Calculated properties

| Crystal | Symmetry | System | Functional | Remark | Result |
|---|---|---|---|---|---|
| Li2AgF3 | P-3m1 | at 3 gigapascals | LAK | doubtful: the cell isn't fully relaxed | hole effective mass (harmonic mean over directions) 2.803 m0; median energy of optical transitions 10.87 eV |
| HfZr3O8 | C222 | on the lattice of HfTi3O8 | GGA-PBEsol | - | hole effective mass (harmonic mean over directions) 0.971 m0 |
| NbI5 | P-1 | at 4 gigapascals | DFT-LDA | - | hole effective mass (harmonic mean over directions) 0.397 m0 |
| MgMnMo2O8 | P2 | (010)-plane biaxial strain: -0.5% | GGA-PBEsol | - | hole effective mass (harmonic mean over directions) 0.860 m0; largest local magnetic moment (spin contribution) 4.098 μ_B; strain energy Es 0.529 meV per atom; average in-plane stress (tensile positive) -1.278 GPa |